DFT results

HSE06 gives RbNiBr3 (11-20) (P63/mmc) (14.5 Å thick layer) (remark: not the ground state) a largest spin moment on one atom of 1.647 μB.

r2SCAN gives substitutional C on the N site (site 2 of 6) in ordered Hf0.5Ti3.5AlN3 (P3m1) (4.17% C doping) a largest spin moment on one atom of 0.071 μB.

AM05+U gives Ba5Co5O14 (P-3m1) a largest spin moment on one atom of 3.194 μB.

revTPSS predicts that Cs2KMoBr4Cl2 (I4/mmm) has a largest spin moment on one atom of 2.429 μB.